r2SCAN gives a Gd_Y center (next to 3 Si and 3 Te) in rhombohedral Y8Si3PTe4 (R-3m) (on 1 of 16 sublattice sites) a density of states within about 0.4 eV of the Fermi level of 0.202 states/eV per atom, a spin polarisation near the Fermi level of 1.25 %, a net spin moment of the cell of 7.042 μB and a largest spin moment on one atom of 7.090 μB.
r2SCAN+SOC gives a Mo_Ti center in orthorhombic ZrTiTa2N4 (Pmm2) (on 1 of 4 sublattice sites) a density of states within about 0.4 eV of the Fermi level of 0.329 states/eV per atom.
vdW-DF3-opt1 predicts that a neutral Pd-on-Bi antisite in TaPd6Bi (P4/mmm) (32-atom cell) has a density of states within about 0.4 eV of the Fermi level of 0.477 states/eV per atom.
PBEsol gives a Ga_Ti center in orthorhombic ZrTi2N4 (Cmcm) (on 1 of 12 sublattice sites) a density of states within about 0.4 eV of the Fermi level of 0.141 states/eV per atom.
MS-PBEl gives RuNi3Si8 (Fmmm) a density of states within about 0.4 eV of the Fermi level of 0.213 states/eV per atom.
PBEsol gives a Co_Pt center (7-fold site) in hexagonal SrPt3Si2 (P6_3/mmc) (on 1 of 18 sublattice sites) (remark: doubtful) a density of states within about 0.4 eV of the Fermi level of 0.441 states/eV per atom.
LDA predicts that trigonal GaB5P6 (P3m1) has a density of states within about 0.4 eV of the Fermi level of 0.094 states/eV per atom.
LDA predicts that cubic CdSe (cadmium(II) selenide) (Fm-3m) has a density of states within about 0.4 eV of the Fermi level of 0.351 states/eV per atom.
r2SCAN gives tetragonal SrIr2In2 (P4/nmm) a density of states within about 0.4 eV of the Fermi level of 0.391 states/eV per atom.
r2SCAN+SOC predicts that an Ir_Pt center in cubic Ti3Pt (Pm-3n) (25% Ir-doped) has a density of states within about 0.4 eV of the Fermi level of 1.191 states/eV per atom.
HSE06 gives a Co_Ru center in tetragonal MgRuNi2C (P4/mmm) (on 1 of 6 sublattice sites) (remark: doubtful: the average over energy may be far from the value at the Fermi level itself, and can even change the other way) a density of states within about 0.4 eV of the Fermi level of 0.159 states/eV per atom.
LDA gives tetragonal LaAu4Ag2 (I4/mmm) a density of states within about 0.4 eV of the Fermi level of 0.478 states/eV per atom.
PBEsol gives a V_Sb^{×} center in tetragonal Fe5Sb4 (I4/m) (27-atom supercell) a density of states within about 0.4 eV of the Fermi level of 0.910 states/eV per atom, a spin polarisation near the Fermi level of -27.60 %, a net spin moment of the cell of 26.88 μB and a largest spin moment on one atom of 2.215 μB.
PBEsol predicts that WTiO4 (P21) has a density of states within about 0.4 eV of the Fermi level of 0.390 states/eV per atom.
PBEsol predicts that a Pt_i^{×} center in rhombohedral Ba6PtAu2Zn (R3) (30-atom supercell) has a density of states within about 0.4 eV of the Fermi level of 0.719 states/eV per atom.
PBEsol gives a Sb_Ge center (next to 6 Hf and 3 Pd) in trigonal HfPdGe (P31m) (on 1 of 9 sublattice sites) a density of states within about 0.4 eV of the Fermi level of 0.362 states/eV per atom.
r2SCAN predicts that a P_i^{×} center in monoclinic HfPTe (C2/m) (30-atom supercell) has a density of states within about 0.4 eV of the Fermi level of 0.230 states/eV per atom.
WC gives RhCuSe4 (P2/m) a density of states within about 0.4 eV of the Fermi level of 0.292 states/eV per atom.
HISS predicts that a Hf_Zr center in hexagonal ZrVB4 (P6/mmm) (on 1 of 4 sublattice sites) has a density of states within about 0.4 eV of the Fermi level of 0.245 states/eV per atom.
TM gives SrPd4In (F-43m) a density of states within about 0.4 eV of the Fermi level of 0.450 states/eV per atom.
PBEsol gives Zn substituting for Ag (6-fold site) in BaAg2Bi2 (P-1) (1 in 12) a density of states within about 0.4 eV of the Fermi level of 0.276 states/eV per atom.
r2SCAN predicts that Ta3Nb5Co8 (Cm) has a density of states within about 0.4 eV of the Fermi level of 0.650 states/eV per atom and an energy of mixing from TaCo and NbCo in the Cmcm structure of 0.563 meV/atom.
HSE03 gives orthorhombic Ta5W6Mo (Immm) a density of states within about 0.4 eV of the Fermi level of 0.556 states/eV per atom.
HSE06 gives an Ag_Au center (site 1 of 3) in orthorhombic Ba2Au4Sn3Sb (C222) (on 1 of 12 sublattice sites) a density of states within about 0.4 eV of the Fermi level of 0.379 states/eV per atom.
PBEsol gives an Y_Sc^{×} center in rhombohedral YSc2N (R-3m) (36-atom supercell) a density of states within about 0.4 eV of the Fermi level of 0.974 states/eV per atom.
r2SCAN+D3(BJ)-ATM gives a H_i^{×} center in hexagonal CaRh3Ga2 (P6/mmm) (36-atom supercell) a density of states within about 0.4 eV of the Fermi level of 0.499 states/eV per atom.
TASK predicts that a Sb_Si center in cubic Co2ZnSi (Fm-3m) (on 1 of 8 sublattice sites) has a density of states within about 0.4 eV of the Fermi level of 0.466 states/eV per atom, a spin polarisation near the Fermi level of 28.60 %, a net spin moment of the cell of 5.779 μB and a largest spin moment on one atom of 0.456 μB.
BEEF-vdW gives ScZnGaAl (Pmmm) a density of states within about 0.4 eV of the Fermi level of 0.326 states/eV per atom.
TASK predicts that a Sb_Hf^{×} center in monoclinic HfSbSe4 (C2/m) (36-atom supercell) has a density of states within about 0.4 eV of the Fermi level of 0.301 states/eV per atom.
HSE06 predicts that a N_i^{×} center in tetragonal MgRhCu2 (P4/mmm) (32-atom supercell) has a density of states within about 0.4 eV of the Fermi level of 0.250 states/eV per atom.
HSE06 predicts that a V_Ta^{×} center (site 2 of 2) in trigonal HfTa2Nb3C6 (P3m1) (48-atom supercell) has a density of states within about 0.4 eV of the Fermi level of 0.248 states/eV per atom.
r2SCAN predicts that a Ni_Pt center in cubic ZrPtIn (F-43m) (on 1 of 8 sublattice sites) (remark: doubtful: the average over energy may be far from the value at the Fermi level itself, and can even change the other way) has a density of states within about 0.4 eV of the Fermi level of 1.170 states/eV per atom.